Calculated properties

According to DD-PBE0 on HSE06 geometries, Sn(Hf) in monoclinic HfO₂ (P2₁/c) (spin-1/2 center with charge +1 and roughly C1 symmetry) has a total spin population on the Hf atoms of -0.03 electrons, a total spin population on the O atoms of 1.04 electrons and a total spin population on the Sn atoms of -0.01 electrons.